Calculated properties

Ba3NbSb2NTe (space group Pnma) (gap: HSE06, wavelength: 589, thickness: 100) was studied in r2SCAN with independent particles and HSE06's gap, where absorption reaches 1 per μm, where its threshold energy hν for an absorption coefficient of 1 per micron equals 1.27 eV. Within r2SCAN+rVV10 with independent particles and HSE06's gap, where absorption reaches 1 per μm, K2SnI4 (space group C2/m) is found to have a threshold energy hν for an absorption coefficient of 1 per micron of 2.55 eV.